TbSBr (P21/c): calculated and measured properties

Density: calculated: r²SCAN+rVV10 5.82 g/cm³ | experiment: 5.79 g/cm³ (monoclinic, X-ray density)